Simulation summary

We ran HSE06 on O1-nickel(IV) oxide (P-3m1, trigonal) (initialized in the C2/m phase) (remark: doubtful: it includes the strain energy of another functional's geometry) and found that its energy relative to the P-3m1 phase is 0.03 meV atom⁻¹. We ran PET-OMat-S (machine-learned potential) on CuMg2 (Fm-3m, cubic) and found that its energy relative to the P-3m1 phase is -51.69 meV atom⁻¹. We ran r²SCAN+D4 on ZnAs2 (zinc diarsenide) (Pa-3, cubic) (remark: doubtful: it includes the strain energy of another functional's geometry) and found that its energy relative to the P-3m1 phase is -2.47 meV atom⁻¹.